## LaAuZnAs2 (P3m1), (11-20) face, film thickness 4.3 Å
vdW-DF2 results
calculated band-gap energy: 1.19 eV

## KICl2 (C2/c), (001) surface, 4.3 Å film
DFT-HSE06 results
calculated band-gap energy: 3.81 eV

## Cs2CaZn2Se3S (Cm)
DFT-r2SCAN results
calculated band-gap energy: 2.51 eV

## YZrN2 (R-3m), (10-10) face, film thickness 9.5 Å
DFT-HSE06 results
calculated band-gap energy: 0.00 eV